Simulation summary

| Formula | Symmetry | Functional | Result |
|---|---|---|---|
| AcBr2F | R3m | HSE06 | calculated band gap 5.33 eV |
| cubic FrO6Os2 | Fd-3m | r2SCAN | states at Fermi level with spin-orbit coupling 0.34 per eV per atom |
| orthorhombic Mn5Ti4V3 | Amm2 | r2SCAN | formation energy -0.14 eV per atom |
| monoclinic CsF6NpRb2 | C2/m | r2SCAN | calculated band gap 0.78 eV |